We ran WC on ZnCd5Te6 [P31m, trigonal] and found that its formation energy is -0.25 eV atom⁻¹. When PbSi4CGe4 [R3m, rhombohedral] (4 GPa) is calculated with GFN1-xTB (tight binding), the volume is 20.0 Å3/atom. We ran HSEsol on SnSi2 [P3m1, trigonal] and found that its calculated E_g (direct) is 0.652 eV. We ran GGA-PBE on LaLuF6 [P2/m, monoclinic] (+2.4% axial strain in the [010] direction) and found that its longest La bond length in the first coordination shell is 2.478 angstrom and its average strain perpendicular to the loading direction is -0.471 %.